First-principles data

formula & symmetry & case & functional & remark & result & experimental value \\
\hline
In4AsPO10 & P1 & neutral In vacancy (site 4 of 4), 32-atom cell & DFT (PBE) & - & theoretical widest band gap in the vicinity of the Fermi level 0.855 eV; theoretical energy separation between the highest filled and lowest empty states 0.000 eV & - \\
TiO$_2$ & P3$_2$21, trigonal & - & DFT (PBE) & - & density ρ 2.194 g cm⁻³; mean nearest-neighbor separation 1.822 Å; length of lattice vector a 5.755 Å; cell parameter along the c axis 6.322 Å; mean Ti–neighbor distance (4 nearest neighbors) 1.822 Å & TiO2 (phase not stated): density 4.26 g/cm³ (theoretical density) \\
β-Si$_3$N$_4$ & - & (0001) surface, slab thickness = 4.4 Å & DFT (PBEsol) & - & surface energy 3.00 J/m² & Si3N4 (phase not stated): mean surface energy 1.8 J/m² (clean powder surface) \\
Ti$_4$CrWN$_6$ & C2/m, monoclinic & - & TPSS & - & N(E) within ~0.4 eV of E$_F$ 0.435 states/eV per atom; DOS spin polarization near E$_F$ -5.39 %; maximum local spin moment 2.135 μ_B & - \\
CoAl & R$\bar{3}$m, rhombohedral & (10$\bar{1}$0) surface, slab thickness = 6.2 Å & rev-vdW-DF2 & - & theoretical band-gap energy 0.00 eV & bulk CoAl (Pm-3m): band gap 0 eV (metallic, no gap) \\
PbSnO$_2$ & I$\bar{4}$m2, tetragonal & 2D sheet, 1-layer-thick film & r2SCAN+rVV10 & - & EA 2.17 eV & - \\
In$_2$AlGaAs$_2$Sb$_2$ & Pm, monoclinic & - & PBEsol+D3(BJ) & doubtful: it includes the strain energy of another functional's geometry & InGaAsSb–InAlAsSb mixing energy (R3m endmembers as reference) 0.790 meV per atom & - \\
RbKRhF$_6$ & F$\bar{4}$3m, cubic & F$_\text{i}^{0}$, 36-atom host supercell & DFT (PBE) & doubtful & N(E) within ~0.4 eV of E$_F$ 0.460 states/eV per atom; DOS spin polarization near E$_F$ -75.41 % & - \\
GaN & - & S$_\text{N}$, biaxial ε$_∥$ = -0.75% on (0001), doping level 1/18 & MACE-MPA-0 (machine-learned potential) & - & substitution energy 1.99 eV & - \\
InGaAsSb & R3m, rhombohedral & - & PET-OMat-S (machine-learned potential) & - & volume per atom 30.2 Å³ per atom & - \\
InGa$_3$PSb$_3$ & Cm, monoclinic & - & MACE-MPA-0 (machine-learned potential) & - & formation enthalpy -0.15 eV atom⁻¹ & - \\
SnCSi & P3m1, trigonal & - & SevenNet-0 (machine-learned potential) & - & formation enthalpy 0.54 eV atom⁻¹ & - \\